Simulation summary

## Cu3Ni (space group No. 221)
WC results
remark: doubtful: it includes the strain energy of another functional's geometry
mixing energy relative to Ni and Cu in the Fm-3m structure: 25.82 meV/atom

## CuNi3 (space group No. 221)
WC results
remark: doubtful: it includes the strain energy of another functional's geometry
mixing energy relative to Ni and Cu in the Fm-3m structure: 47.63 meV/atom

## L10 CuNi (space group No. 123)
DFT-PBE results
mixing energy relative to Ni and Cu in the Fm-3m structure: 48.35 meV/atom